* (110) tetragonal Ga3MnNi2 surface (space group P4/mmm), film thickness 5.8 Å: HSE06 hybrid DFT net magnetization 0.7 μ_B/atom
* (100) monoclinic copper(II) hexafluorozirconate surface (space group C2/m), film thickness 8.6 Å: mBEEF net magnetization 0.1 μ_B/atom
* trigonal Al2GdSi2 (space group P-3m1): r2SCAN meta-GGA net magnetization 1.4 μ_B/atom
* Ir2Ni3 (space group R-3m), (10-11) surface, 6.8 Å film: GGA-PBEsol net magnetization 0.3 μ_B/atom
* CoGe2La, (001) surface slab, about 8 Å thick, with iron in place of the outermost cobalt: GGA-PBEsol net magnetization 0.3 μ_B/atom
* (110) tetragonal CoRh surface (space group I41/amd), film thickness 7.7 Å: GGA-PBEsol net magnetization 1.1 μ_B/atom
* (11-20) trigonal Al3Co2Ni surface (space group P3m1), film thickness 8.1 Å: HSE06 hybrid DFT net magnetization 0.6 μ_B/atom
* orthorhombic Co2Fe2GeSi (space group Pmn21): optB86b-vdW net magnetization 0.9 μ_B/atom
* HfScSn, (100) surface slab, ~8 Å thick ({110} of the parent tetragonal lattice), outermost Sc replaced by Ti: HSE06 hybrid DFT net magnetization 0.2 μ_B/atom
* (110) tetragonal AuFe2Pt surface (space group P4/mmm), film thickness 5.7 Å: GGA-PBEsol net magnetization 1.6 μ_B/atom
* monoclinic MnS4Ti (space group P2/m), atomically thin sheet, 1 monolayer: r2SCAN meta-GGA net magnetization 0.5 μ_B/atom
* VCo4Al5 (space group P4/mmm), (110) surface, 5.9 Å film: GGA-PBEsol (remark: doubtful) net magnetization 0.1 μ_B/atom
* Co3Se4 (space group C2/m): HISS net magnetization 0.4 μ_B/atom
* (110) tetragonal Co5FeGa4 surface (space group P4/mmm), film thickness 6.0 Å: r2SCAN meta-GGA net magnetization 0.9 μ_B/atom
* (001) monoclinic Cr2ScTe4 surface (space group C2/m), film thickness 12.2 Å: HSE12s net magnetization 1.0 μ_B/atom
* Y2Mn2ReNiSi4 (space group I-4): HSE06 hybrid DFT net magnetization 0.8 μ_B/atom
* schreibersite (Fe2NiP), (110) surface, film thickness 12.5 Å: r2SCAN meta-GGA net magnetization 1.3 μ_B/atom
* (111) cubic BCo6Ta2 surface (space group Fm-3m), film thickness 16.9 Å: r2SCAN meta-GGA net magnetization 0.2 μ_B/atom
* (100) tetragonal Fe4Ge2Hf surface (space group P42/mnm), film thickness 6.9 Å: HSE12s (remark: doubtful: the cells may be in different spin or electronic states, so their differences needn't come from the stated change) net magnetization 1.7 μ_B/atom
* (001) orthorhombic CrInO3 surface (space group Pnma), film thickness 7.7 Å: PBEsol+SOC (remark: not the ground state) net magnetization 0.6 μ_B/atom
* Mn2FeSn (space group F-43m), (110) surface, 8.4 Å film: DFT-LDA net magnetization 2.4 μ_B/atom
* (010) orthorhombic ClMnS2Sb surface (space group Pnma), film thickness 7.5 Å: r2SCAN meta-GGA (remark: not the ground state) net magnetization 1.0 μ_B/atom
* orthorhombic Co3PtSn2U4 (space group Amm2): rVV10 net magnetization 0.5 μ_B/atom
* tetragonal Ni4Rh (space group I4/m): optB88-vdW net magnetization 0.6 μ_B/atom
* (110) tetragonal AuMn2Zr3 surface (space group P4/mmm), film thickness 6.7 Å: HSE06 hybrid DFT net magnetization 0.6 μ_B/atom
* Cr4AgZnTe2Se6 (space group R3m): HSE06 hybrid DFT net magnetization 0.8 μ_B/atom
* (110) orthorhombic nickel molybdate surface (space group Cmcm), film thickness 9.4 Å: HSE06 hybrid DFT net magnetization 0.3 μ_B/atom
* (11-20) hexagonal CoNi surface (space group P-6m2), film thickness 7.3 Å: GGA-PBEsol net magnetization 1.2 μ_B/atom
* (100) tetragonal FePd3 surface (space group I4/mmm), film thickness 5.8 Å: r2SCAN meta-GGA net magnetization 1.1 μ_B/atom
* (100) tetragonal Co2NiPt surface (space group I4/mmm), film thickness 5.4 Å: WC net magnetization 1.3 μ_B/atom
* Ni6AgCu (space group P-1): GGA-PBEsol (remark: doubtful: it relaxed to a cell whose proportions differ from the given one's by over 8%) net magnetization 0.4 μ_B/atom
* (100) tetragonal PSU surface (space group P4/nmm), film thickness 9.3 Å: r2SCAN meta-GGA net magnetization 0.8 μ_B/atom